Calculated properties

When a RuNiY2(102) slab (P4/mmm) (RuNiY2 termination above RuNiY2) is calculated with r2SCAN, the surface energy is 1.50 J/m². We ran r²SCAN+rVV10 on Ga2Mg2Se4S (P-3m1) and found that its layer strain when freed is 0.0 %, its layer spacing in the crystal is 15.87 Å and its shortest contact between layers is 3.96 Å. When a Sn2AlLa9(101) slab (P4/mmm) (a half-occupied layer of La termination above LaSn, 2 La and LaAl) is calculated with r2SCAN, the work function is 2.71 eV. We ran r2SCAN on a ScYO3(0001) slab (R-3) (Y termination above 3 O, from the bulk band edges) and found that its electron affinity is -1.07 eV.